DFT results

Experimentally, TlF (Pbcm) has a density of 8.23 g/cm³ (277 K) and a cohesive energy of 582 kJ/mol, or 3.02 eV per atom (heats of formation).
Q: What does PBE give for TlF in Cmcm, No. 63?
A: The density is 7.08 g cm⁻³, the energy relative to competing phases is 6 meV/atom and the cohesive energy per atom is 3.31 eV/atom.